Calculated properties

Crystal  Symmetry  Case  Method  Remark  Result
Na adatom on Fe(100)  -  -  r²SCAN+rVV10  this method missed its lab check on barriers  hopping barrier along the easiest diffusion direction 0.071 eV
wurtzite aluminium nitride  P6$_{3}$mc  Y$_{Al}$-V$_{Al}$ complex, charge -2, spin 1/2, about Cs symmetry, nucleus: N with 3 Al at 1.81 to 2.06 Å and 1 Y at 2.17 Å, 2.91 Å from the atom with the most spin  HSE06  -  atomic p spin population ρ$_{p}$ (PAW sphere) 0.032 electrons
polar orthorhombic (Pca21) Hf0.5Zr0.5O2 with Sr on 6.25% of the cation sites and compensating vacancies on 3.12% of the O sites  -  (001) film at -2% biaxial strain, one quasi-random Hf15Zr15Sr2O62 cell, uniform polarization reversal with oxygen crossing the cation planes, through Pbcm  HSE06 on r²SCAN+rVV10 geometries  not checked against measurements  polarization switching barrier 137.7 meV per formula unit
monoclinic hafnium(IV) oxide  -  La$_{Hf}$-Ta$_{Hf}$ complex, charge -1, spin 1/2, about C1 symmetry, nucleus: Hf with 7 O at 2.04 to 2.24 Å, 3.5 Å from the atom with the most spin  HSE06  -  net spin within the atom's Voronoi cell 0.003 electrons; integrated d spin density inside the atomic PAW sphere 0.002 electrons
the reaction HCHO* → HCO* + H* on Ru(0001) precovered with 11.8 O per nm²  -  1.02 nm² cell  rev-vdW-DF2  the barrier may be too high, as the path starts above the reactants' lowest state  length of the breaking C-H bond in the transition state 1.68 Å; magnitude of the TS imaginary frequency with the slab atoms held fixed 468 1/cm; q$_{Bader}$(ads) at the TS -0.39 e; ZPVE correction to the forward barrier height -0.16 eV
gaseous Si(vinyl)F3  -  name: trifluoro(vinyl)silane  G0W0@ωB97X-D3(BJ)//ωB97X-D3(BJ)  not checked against measurements  ionisation energy of occupied level 12, counted from the highest, degenerate levels grouped 20.7 eV; ionisation energy of occupied level 13, counted from the highest, degenerate levels grouped 25.3 eV; ionisation energy of occupied level 14, counted from the highest, degenerate levels grouped 37.7 eV; ionisation energy of occupied level 15, counted from the highest, degenerate levels grouped 38.4 eV
reaction MoO$_{2}$F$_{2}$ + HN(CH$_{3}$)$_{2}$ → MoO$_{2}$(N(CH$_{3}$)$_{2}$)F + HF in the gas phase  -  -  transition-state theory with Eckart tunneling on r²SCAN-D4//ωB97X-D3(BJ)  the same calculation in ωB97M-V missed its lab check on rates  log10 k$_{HPL}$ at 100 °C (k in cm³/molecule/s) -17.3; log10 k$_{HPL}$ at 200 °C (k in cm³/molecule/s) -16.7; log10 k$_{HPL}$ at 300 °C (k in cm³/molecule/s) -16.3; log10 k$_{HPL}$ at 400 °C (k in cm³/molecule/s) -16.0
amorphous Ga-Zn oxide (Ga:Zn = 2:1)  -  Ga atom (neighbours O at 1.86, 1.86 and 1.92 Å; nearest metal Zn at 2.69 Å; 3.05 Å from the defect) with the most spin in its sphere at an O vacancy holding one H (charge 0; as H on metal; the missing O was bonded to 3 Ga; nearest metals Ga at 2.2 Å, Ga at 2.3 Å, Ga at 2.4 Å, Ga at 2.7 Å and Zn at 3.0 Å)  LAK on r²SCAN geometries  a learned potential made the glass; this form is never the stable one in HSE06  local s spin magnetization inside the PAW sphere 0.155 electrons; p-electron spin moment of the atom within its PAW sphere 0.116 electrons; on-site d spin population (PAW sphere) 0.000 electrons
product complex of the gas-phase protolysis Ru(C2H5)Cp(CO)2 + CH3SH → Ru(C2H5)(CH3S)(CO)2 + CpH  -  spin-zero state  ωB97X-D3(BJ)  -  distance between the Ru and C atoms whose bond is broken in the reaction 2.38 Å; MBO(Ru–C) for the bond broken during the reaction 0.78; distance between the H and S atoms whose bond is broken in the reaction 2.94 Å; MBO(H–S) for the bond broken during the reaction 0.00; r(Ru–S) for the bond made in the reaction 2.39 Å; Mayer bond order of the Ru–S bond formed in the reaction 0.94
initially bare NiSi(010), in the setting Pnma, whose b is the shortest axis, after adsorbing 10.6 O per nm²  -  reaction 1/2 O2(g) → O(surface), 1.13 nm² cell  RPBE//r²SCAN+rVV10  not checked against measurements; a rebuilt layer, which a real surface needn't reach; the starting surface has a lower form  average reaction energy from zero to this coverage -3.46 eV; incremental reaction energy, averaged from 7.1 per nm² up to this coverage -3.73 eV
isolated Mo atom adsorbed on Cu(111) covered by two pseudomorphic Rh overlayers  -  -  r²SCAN+rVV10  the adatom is metastable, as it's lower once it enters or rearranges the surface; the adatom is partly embedded, or the surface buckles under it; probably depends on the cell's size; the slab's magnetism may be an artefact; the added element's arrangement is assumed  d$_{min}$(adatom–Rh) at the lowest-energy adsorption site 2.39 Å; vertical adatom height in the most favourable adsorption site, referenced to the clean surface's outermost atom 0.89 Å; QTAIM (Bader) charge at the minimum-energy site 0.88 e; adatom local spin magnetic moment, magnitude, by Hirshfeld analysis at the energetically most favourable site 0.63 μ_B
rhodium aluminide  Pm$\bar{3}$m  under uniaxial tension along [100], all other stress components relaxed  r2SCAN  past the first instability in r2SCAN  length of the most stretched Rh–Rh bond at 57.5% tensile strain 4.688 Å; length of the most stretched Rh–Rh bond at 60% tensile strain 4.762 Å; length of the most stretched Rh–Rh bond at 62.5% tensile strain 4.837 Å